1. HfZrSi2O8 (I-4m2), neutral Hf-on-Si antisite (site 1 of 2), 36-atom cell, from the pure elements: PET-OMat-S (machine-learned potential) ΔE$_{f}$ 0.91 eV
2. ordered PdTe$_{0.5}$Se$_{1.5}$ (P2$_{1}$, #4), neutral palladium vacancy (next to 4 Se), pure-element reservoirs, 24-atom supercell: SCAN (remark: doubtful: it includes the strain energy of another functional's geometry) ΔE$_{f}$ 2.18 eV
3. Co$_{2}$Cu$_{2}$AsSb (P4mm, #99), neutral arsenic vacancy, pure-element reservoirs, 24-atom supercell: GGA-PBE ΔE$_{f}$ 2.63 eV
4. V2AlC MAX phase (P63/mmc), neutral Al-on-V antisite, 32-atom cell, from the pure elements: r²SCAN ΔE$_{f}$ 1.49 eV
5. HgK$_{4}$P$_{2}$ (R-3m, #166), neutral phosphorus-on-mercury antisite, pure-element reservoirs, 28-atom supercell: PBE+D3(BJ) (remark: doubtful: it includes the strain energy of another functional's geometry) ΔE$_{f}$ 0.63 eV
6. In2GaAlO6 (P-6m2), neutral O interstitial, 30-atom cell, from the pure elements: PBE+D3(BJ) (remark: doubtful: it includes the strain energy of another functional's geometry) ΔE$_{f}$ 1.92 eV
7. Hf4ZrN5 (R-3m), neutral N vacancy (site 3 of 3), 30-atom cell, from the pure elements: GGA-PBE ΔE$_{f}$ 3.14 eV
8. ZnSiPAs (R3m, #160), neutral arsenic-on-zinc antisite, pure-element reservoirs, 28-atom supercell: revPBE+D3(BJ) (remark: doubtful: it includes the strain energy of another functional's geometry) ΔE$_{f}$ 2.04 eV